DFT results

monoclinic Sr3Ag3In intermetallic in C2/m, monoclinic | DFT-r2SCAN | Sr 4d partial density of states at the Fermi level per eV per Sr atom: 0.63 | Ag 4d partial density of states at the Fermi level per eV per Ag atom: 0.039 | In 5s partial density of states at the Fermi level per eV per In atom: 0.052 | In 5p partial density of states at the Fermi level per eV per In atom: 1.07